DFT results

compound	space group	case	functional	remark	minimum xenon ion kinetic energy to reach the recoil threshold for any stable defect [eV]	electron beam energy threshold for any lasting displacement damage [keV]
Si	Fd3̄m, no. 227	PKA on the Si sublattice, 4 Si nearest neighbours, 144-atom supercell at 0 K, initial velocity ~3° from [221] and 19° from the vector to one of those neighbours, aimed to miss the Si atom 2.2 Å ahead by 0.8 Å	r²SCAN molecular dynamics	not checked against measurements; may be too low, as the damage wasn't relaxed; from the kinematics of one head-on collision with a free atom	25.8	165